DFT results

r2SCAN+U predicts that CaCo2Sb2O8 (Cmce) has a volume per atom of 13 Å³/atom.
r2SCAN predicts that Ba3LaLu2ScO9 (I4mm) has a volume per atom of 16 Å³/atom.
r2SCAN gives Ca2HBr2F (P-4m2) a volume per atom of 20 Å³/atom.
r2SCAN gives W2IrB2 (Immm) a volume per atom of 11 Å³/atom.